Q: What does r2SCAN+rVV10 give for 2,2,6,6-tetramethyl-3,5-heptanedione (enol) adsorbed on TiN(111), with a full layer of NH in the places of the next N (molecularly adsorbed at 0.68 per nm²) (remark: an idealized termination)?
A: The deformation energy of the surface is 0.04 eV, the deformation energy of the adsorbate is 0.08 eV, the interaction energy of the deformed adsorbate and surface is -0.94 eV and the nonlocal dispersion term of the adsorption energy is -0.68 eV.

Task: estimate the optB88-vdW//rev-vdW-DF2 result for the dissociation of adsorbed HCOOH into adsorbed COOH and H on Cu(111) (remark: not checked against measurements).
Answer: reaction energy (each species adsorbed separately) 0.45 eV

Q: What does HSE06 give for a Hᵢ center in o-HfO₂ (Pca2₁, no. 29) (charge 0, spin 1/2, about C1 symmetry, nucleus: O with 4 Hf at 2.11 to 2.25 Å, 2.58 Å from the atom with the most spin) (remark: this charge is never the stable one; the electron may be partly the host's own)?
A: The net p spin on the atom (in its PAW sphere) is 0.012 electrons.

Q: What does r2SCAN on r2SCAN+rVV10 geometries give for a C atom (bonded to 3 H and C; one of 6 alike) of gaseous bis(tert-butylimido)bis(dimethylamido)tungsten (W(NtBu)2(NMe2)2) (isolated molecule)?
A: The Bader charge of C (ground state) is 0.03 e and the Bader charge of C (with the core hole, counting its charge) is -1.08 e.